1. ZrPd3Hg4 (I4/mmm, no. 139): PBEsol (remark: doubtful: the cell and its end members may not have kept one structure) excess enthalpy over a mechanical mixture of P4/mmm ZrHg and P4/mmm PdHg 124.7 meV/atom